Calculated properties

When a surface Zr atom (bonded to 6 O and H; 2.0 Å below the adsorbate-free surface's top heavy atom) beside the adsorbed product of the step O-H* + SiH3(NiPr2) → O-SiH3* + HNiPr2 on hydroxylated m-ZrO$_2$($\bar{1}$11) surface with terminal OH, bridging OH and H$_2$O coverages of 2.3, 2.3 and 2.3 nm⁻² (θ = 0.75 nm⁻²) is calculated with PBEsol ΔSCF on r2SCAN+rVV10 geometries (remark: its lab check passed, but had no case like this; the product may have lower forms; less sure for a transition metal in a compound), the core-level Zr 3d5/2 binding-energy shift (relative to the substrate's own line) is 0.19 eV.